DFT results

Within DFT-PBEsol, rhombohedral CuAgBa2 in R3m is found to have an elastic stiffness coefficient c13 of 8.79 GPa, an elastic stiffness coefficient c33 of 21.81 GPa, an elastic stiffness coefficient c44 of 5.07 GPa, a Poisson's ratio from the Hill-averaged bulk and shear moduli of 0.303, a polycrystalline longitudinal sound velocity of 2.394 km/s and a transverse elastic wave velocity in the polycrystal of 1.273 km/s.
Within DFT-PBEsol, CdInAlTe4 in I-4 is found to have an elastic stiffness coefficient c13 of 23.46 GPa, an elastic stiffness coefficient c33 of 39.46 GPa, an elastic stiffness coefficient c44 of 22.36 GPa, a Poisson's ratio from the Hill-averaged bulk and shear moduli of 0.273, a polycrystalline longitudinal sound velocity of 2.931 km/s and a transverse elastic wave velocity in the polycrystal of 1.638 km/s.
Na2PbSe2 in P-3m1 was studied in DFT-PBEsol, where its elastic stiffness coefficient c13 equals 26.77 GPa, its elastic stiffness coefficient c33 equals 47.64 GPa, its elastic stiffness coefficient c44 equals 22.22 GPa, its Poisson's ratio from the Hill-averaged bulk and shear moduli equals 0.294, its polycrystalline longitudinal sound velocity equals 3.391 km/s and its transverse elastic wave velocity in the polycrystal equals 1.831 km/s.
Sc3Ga2Al2N7 in R-3m was studied in DFT-PBEsol, where its elastic stiffness coefficient c13 equals 91.02 GPa, its elastic stiffness coefficient c33 equals 509.8 GPa, its elastic stiffness coefficient c44 equals 146.1 GPa, its Poisson's ratio from the Hill-averaged bulk and shear moduli equals 0.217, its polycrystalline longitudinal sound velocity equals 9.242 km/s and its transverse elastic wave velocity in the polycrystal equals 5.558 km/s.